First-principles data

## hydroxylated (-111) face of monoclinic-phase HfO2 bearing 2.3 terminal and 2.3 bridging OH groups per square nanometer, C atom (bonded to 3 H and N; one of 4 alike) of intact adsorbed W(NtBu)2(NMe2)2, areal coverage of 0.57 per square nanometer
HSE06 ΔSCF on r2SCAN+rVV10 geometries results
remark: not checked against measurements; at best metastable, as a reacted form is lower
C 1s core-level shift relative to C bonded to 3 H and N in gas-phase W(NtBu)2(NMe2)2: -1.01 eV

## palladium silicide (Pd2Si) in #189, Ni diffusion by exchange with a vacancy, on the Pd sublattice, in a pair with one Pd vacancy
PBEsol on r2SCAN geometries results
remark: not checked against measurements
Eb(solute–vacancy), with Eb > 0 for attraction: 0.05 eV

## pristine β-Ga2O3(010), surface Ga atom (bonded to 3 O, and to Cl of the adsorbate; 0.1 Å above the adsorbate-free surface's top heavy atom; Ga-O 1.77 to 1.91 Å, Ga-adsorbate Cl 2.31 Å; one of 2 alike) beside reacted HfCl4 (split into Cl3Hf (on Ga and O) and Cl (on Ga)), areal coverage of 0.73 per square nanometer
r2SCAN on r2SCAN+rVV10 geometries results
remark: the surface is metastable, as it has a lower form; other products may be lower
Bader effective charge of gallium in the ground state: 1.84 e
Ga Bader charge (core-hole state, incl. hole charge): 2.19 e

## (001)-(2×1) surface of Si, clean away from the reaction site, reaction SiHCl2* → SiCl2* + H* (decomposition of an adsorbed fragment; the group's H moves to a surface Si atom that is three or more bonds from its site, and its Si atom bonds to a surface Si atom that is two bonds from its site) at the two atoms of one dimer (Si-SiHCl2 and Si-H), 2.36 nm² surface cell
rev-vdW-DF2//r2SCAN+rVV10 results
remark: r2SCAN+rVV10 missed its lab check on barriers; a lower path may exist; the reference surface relaxed to a lower form
barrier height: 1.41 eV

## α-quartz SiO2 in P3221, S on O's site next to interstitial H, net spin 0 μB at charge +1 and 1 μB at charge 0, in a metastable form at charge 0
r²SCAN results
remark: one charge is never the lowest (negative U); such energies were too low in their lab check
Franck-Condon photoionization energy for electron release from charge 0: 5.80 eV
vertical emission energy for radiative capture of a hole by the defect in charge state 0: 0.81 eV

## W(110) (clean surface), B atom (in B2H5; bonded to 3 H and B, and to 3 W of the surface) of the adsorbed product of the step B2H6 → H* + B2H5* (B2H6 dissociates at its B-H bond), areal coverage of 0.88 per square nanometer
PBEsol ΔSCF on r2SCAN+rVV10 geometries results
remark: not checked against measurements; the product may have lower forms
B 1s binding energy shift with respect to B bound to 4 H and another B in gaseous B2H6 (adsorbate-free surface's work function added): -2.18 eV

## gallium antimonide-I, complex of a Ga antisite on the Sb site and interstitial H (Ga_Sb–H_i), charge -1, Cs but nearly C3v symmetry, local vibrational mode: the 4th highest of 5, mostly of atoms other than the defect's H
r²SCAN results
kinetic energy distribution (KED) fraction for one gallium atom 1.70 Å from the defect's hydrogen: 0.42
modal KE fraction (nearby Ga, maximum of 3 values): 0.25
modal KE fraction (nearby Ga, 2nd highest value of 3): 0.15
fraction of the mode's kinetic energy localized on the defect's H atom: 0.10
mode kinetic energy fraction on the 3rd-largest contributor of 3 nearby Ga atoms: 0.03

## hexagonal lanthanum oxide in #164, complex of a Ge dopant on a La site and interstitial H (Ge_La–H_i), charge +1, spin 1/2, about Cs symmetry, nucleus: O with 1 Ge at 1.93 Å and 3 La at 2.53 to 2.58 Å, 1.93 Å from the atom with the most spin, mean of 2 alike
DD-PBE0 on HSE06 geometries results
remark: this charge is never the stable one
¹⁷O A_iso: -107 MHz
anisotropic ¹⁷O hyperfine coupling constant b (A∥ = a + 2b): -21.7 MHz
¹⁷O CQ: -4.59 MHz
Voronoi spin population of the atom: 0.146 electrons